Computed values

Compound & Case & Theory & Remark & O K-edge σ$_{abs}$ at peak 1 of 2 [Mb] & Peak absorption cross section at the oxygen K edge (2nd peak out of 2) [Mb] \\
\hline
amorphous form of InGaZnO$_4$ & O atom (neighbours Ga at 1.92 Å (which has 5 O), Zn at 1.92 Å (3 O), Zn at 1.97 Å (4 O); 3.32 Å from the defect) at an O vacancy (charge 0; the missing O was bonded to 1 In, 1 Ga and 2 Zn; nearest metals Ga at 1.8 Å, In at 2.3 Å, Zn at 2.5 Å, Zn at 2.5 Å and Zn at 3.2 Å), broadening = 1 eV, energy calibrated to expt. ZnO peak & LAK with a full core hole on r2SCAN geometries & not checked against measurements; a learned potential made the glass & 1.12 & 0.64 \\